Calculated properties

According to r²SCAN, Ca2IrNi4Sb3 (P-4m2) has a rigidity modulus of 24.4 GPa, an E of 67.9 GPa, a negative ratio of transverse to axial strain of 0.39 and an elastic anisotropy (universal index) of 0.95.

At the r²SCAN level, FeIn2Pt9 (P4/mmm) shows an electric field gradient Vzz at Fe of 0.24 ×10²¹ V/m².

At the r2SCAN+rVV10 level, Au2Cs3RbSb2 (Pm) shows an asymmetry parameter of the electric field gradient at Rb of 0.11, an electric field gradient Vzz at Au of -51.5 ×10²¹ V/m² and an asymmetry parameter of the electric field gradient at Au of 0.15.

According to r2SCAN+rVV10, CoCsS3U (Cmcm) has an asymmetry parameter of the electric field gradient at Cs of 0.64 and an asymmetry parameter of the electric field gradient at Co of 0.05.

According to r²SCAN, Ir3ScSi7 (R-3c) has an Ir NQCC (absolute value) of 198 MHz and a maximum iridium nuclear quadrupole resonance (NQR) frequency of 105 MHz.

According to r2SCAN with HSE06 band edges, interstitial tantalum (Ta_i) in orthorhombic BiO4Ta (in the growth that favours it most) (remark: further charges may be stable) has a charge-state +2 formation energy (EF at the VB maximum) of -0.60 eV.

At the r2SCAN+SOC level, 2H-CrSe2 shows a m_orb(Cr) for M ∥ c of 0.002 μB, a m_orb(Se) for M ∥ c of 0.005 μB, a μ_orb of Cr (spins ∥ [120]) of 0.013 μB and a μ_orb of Se (spins ∥ [120]) of 0.006 μB.

At the r2SCAN with HSE06 band edges level, cobalt replacing hafnium (Co_Hf) in As2HfO7 (P21/c) (in the growth that favours it most) (remark: further charges may be stable) shows a charge-state +2 formation energy (EF at the VB maximum) of 2.19 eV, a charge-state +1 formation energy (EF at the VB maximum) of 1.57 eV, a charge-state 0 formation energy (EF at the VB maximum) of 2.64 eV, a charge-state -1 formation energy (EF at the VB maximum) of 4.91 eV and a charge-state -2 formation energy (EF at the VB maximum) of 8.69 eV.

At the r²SCAN level, Ca2BiZnO5 (Cmc21) shows a Ca RMS displacement per axis at 298 K of 0.089 angstrom, a Bi RMS displacement per axis at 298 K of 0.075 angstrom, a Zn RMS displacement per axis at 298 K of 0.081 angstrom and an O RMS displacement per axis at 298 K of 0.093 angstrom.

According to r²SCAN, the 193Ir Mössbauer parameters of IrPd4Pt4 (I4/mmm) has a nuclear quadrupole splitting of Ir of -0.14 mm/s, an electric field gradient Vzz at Ir of -0.93 ×10²¹ V/m² and an asymmetry parameter of the electric field gradient at Ir of 0.00.

According to r2SCAN+rVV10 with HSE06 band edges, Sm incorporated on the Ge sublattice in β-GeS2 (P2_1/c) (4e site at (0.17, 0.69, 0.78), most favorable growth conditions for the defect) has a charge-state +3 formation energy (EF at the VB maximum) of 0.50 eV.

According to r2SCAN+SOC, L21 Fe2MnSi has a μ_orb of Fe (spins ∥ [1 1 −1]) of 0.006 μB, a μ_orb of Mn (spins ∥ [1 1 −1]) of 0.015 μB, a μ_orb of Fe (spins ∥ [1 −1 0]) of 0.014 μB and a μ_orb of Mn (spins ∥ [1 −1 0]) of 0.014 μB.

At the r2SCAN+SOC level, Ba2SSe3 (P1) (remark: The undoped crystal's own electrons and holes change the coefficient by 10 μV/K or more up to 10¹⁹ per cm³ at 900 K, and the second set's often at heavier doping and lower temperature too. Those values, of which some even have their sign reversed, hang on the gap, and on giving electrons and holes the same relaxation time. r2SCAN usually makes a gap too narrow. HSE06 gives these bands a gap of 1.67 eV) shows a Seebeck coeff. (intrinsic, 3rd most conductive direction, 600 K) of 316 μV/K and a Seebeck coeff. (intrinsic, 3rd most conductive direction, 900 K) of 344 μV/K.

According to r2SCAN with HSE06 band edges, a vacant titanium site (Va_Ti) in tetragonal Mg2O4Ti has a number of unpaired electrons (q = +2) of 2.

At the r²SCAN level, the 197Au Mössbauer parameters of Au2Cu6Ge (P2/m) shows a nuclear quadrupole splitting of Au of -0.87 mm/s, an electric field gradient Vzz at Au of -7.97 ×10²¹ V/m² and an asymmetry parameter of the electric field gradient at Au of 0.42.

According to r²SCAN, Ba2Cu2O5 (Pna21) has an rms displacement of Ba along the a axis at 298 K of 0.120 angstrom, an RMS atomic displacement (Ba, b axis, 298 K) of 0.098 angstrom, a root-mean-square displacement of barium along the c axis at 298 K of 0.095 angstrom, an rms displacement of Cu along the a axis at 298 K of 0.087 angstrom, an RMS atomic displacement (Cu, b axis, 298 K) of 0.101 angstrom and a root-mean-square displacement of copper along the c axis at 298 K of 0.084 angstrom.

At the r²SCAN level, Ag2GeHgO4 (Fmm2) shows an electric field gradient Vzz at Hg of -29.7 ×10²¹ V/m², an asymmetry parameter of the electric field gradient at Hg of 0.51, a Hg NQCC (absolute value) of 278 MHz and a maximum mercury nuclear quadrupole resonance (NQR) frequency of 145 MHz.

At the r2SCAN+U+rVV10 level, Cl8Fe2Os (P-1) shows an E above hull of 25 meV/atom and a density of 3.85 g/cm3.

At the r2SCAN with HSE06 band edges level, aluminum replacing tin (Al_Sn) in AgAsO5Sn (C2/c) (in equilibrium with the phases into which the crystal would decompose) (remark: further charges may be stable) shows a defect formation energy E^f for a mid-gap Fermi level of 1.14 eV.

At the r²SCAN level, AlGeLa2 (P21/m) shows a Ge NQCC (absolute value) of 13.7 MHz and a maximum germanium nuclear quadrupole resonance (NQR) frequency of 2.24 MHz.

According to r²SCAN, Co2Ir2TaTiZn2 (P-4m2) has a Ta NQCC (absolute value) of 29.5 MHz and a maximum tantalum nuclear quadrupole resonance (NQR) frequency of 6.11 MHz.

At the r2SCAN shifted to the HSE06 gap level, Li3Ce3PaS8 (R-3m) shows a refractive index extrapolated to infinite wavelength of 2.34, an ion-clamped dielectric constant of 5.50, a refractive index at a wavelength of 589 nm of 2.19, an optical anisotropy Δn in the long-wavelength limit of 0.208, a 589 nm birefringence of 0.040 and a direct absorption edge (α = 1 μm⁻¹) of 1.51 eV.

According to r2SCAN with HSE06 band edges, interstitial oxygen (O_i) in Hf3O8Zr (P-1) (in the growth that favours it most) has a charge-state +2 formation energy (EF at the VB maximum) of 1.05 eV.

At the r²SCAN level, AuC2GeV4 (P-6m2) shows an electric field gradient Vzz at C of 0.05 ×10²¹ V/m².

At the r2SCAN+SOC level, MnRu3 (P63/mmc) shows a m_orb(Mn) for M ∥ c of 0.026 μB, a m_orb(Ru) for M ∥ c of 0.048 μB, an orbital magnetic moment of manganese with spins along the a axis of 0.026 μB and an orbital magnetic moment of ruthenium with spins along the a axis of 0.041 μB.

At the r²SCAN level, Te4Ti3 (C2/m) shows a resistivity–mean free path product along the worst axis of 125 ×10⁻¹⁶ Ω m² and a current spin polarisation P of 86 %.

According to r²SCAN, F12Hg3NaRb4 (Im-3m) has an electric field gradient Vzz at Hg of -10.1 ×10²¹ V/m².

At the r2SCAN with HSE06 band edges level, Mg on In's site in In(NO3)3 (Cc) (in equilibrium with the phases into which the crystal would decompose) (remark: further charges may be stable) shows a defect formation energy E^f for a mid-gap Fermi level of 0.49 eV.

At the r²SCAN level, the 197Au Mössbauer parameters of AuK4O4 (I4/m) shows a nuclear quadrupole splitting of Au of 0.96 mm/s, an electric field gradient Vzz at Au of 9.06 ×10²¹ V/m² and an asymmetry parameter of the electric field gradient at Au of 0.00.

According to r2SCAN+SOC, Co2FeSc3 (P4/mmm) has a m_orb(Fe) for M ∥ c of 0.078 μB and an orbital magnetic moment of iron with spins along the a axis of 0.067 μB.

According to HSE06, the carbon interstitial (C_i) in glassy Ge33.33O66.67 (at.%) (mean over sites) (remark: this method missed its lab check; a learned potential made the glass; only 1 of 6 sites gave a value) has a vertical trap level above the valence band edge for q = -1 → -2 of 6.59 eV and a -1 → -2 charge transition level below the conduction band bottom, atoms fixed in the relaxed structure of charge state -1 of -1.44 eV.

According to GW (G0W0@r2SCAN), O6Pb2TiZr (R3m) has a VBM quasiparticle weight Z of 0.76, a Z(CBM) of 0.75, a theoretical E_gap with SO coupling of 4.12 eV and a theoretical smallest same-k valence-to-conduction gap with SOC of 4.12 eV.